Compound  Symmetry  System  Method  Remark  ⁷³Ge principal hyperfine coupling constant of smallest magnitude [MHz]  ⁷³Ge principal hyperfine coupling constant of intermediate magnitude [MHz]  ⁷³Ge principal hyperfine coupling constant (largest in magnitude) [MHz]
germanium  -  Ge self-interstitial, at the measured lattice, charge +1, spin 1/2, about Cs symmetry, nucleus: Ge with 4 Ge at 2.44 to 2.46 Å, 3.39 Å from the atom with the most spin, mean of 2 alike  HSE06  this charge is never the stable one; the isotropic part lacks core polarization  -9.14  -9.66  -10.4
zinc-blende SiGe  F-43m  B on Si's site next to a vacancy of Si, an ordered alloy, charge -1, spin 1, about Cs symmetry, nucleus: Ge with 3 Si at 2.42 Å, with the most spin  HSE06  the isotropic part lacks core polarization  -103  -103  -125
tetragonal germanium oxide  -  oxygen–germanium divacancy, charge -1, spin 1/2, about Cs symmetry, nucleus: Ge with 6 O at 1.74 to 1.96 Å, 1.91 Å from the atom with the most spin  HSE06  the isotropic part lacks core polarization  9.81  10.1  11.0